Simulation summary

## O diffusion along the Σ17 (530)[001] symmetric tilt grain boundary in bcc Mo
RPBE results
remark: the same calculation in r2SCAN missed its lab check
segregation energy from the energetically most favorable site in bulk molybdenum (negative if exothermic): -2.09 eV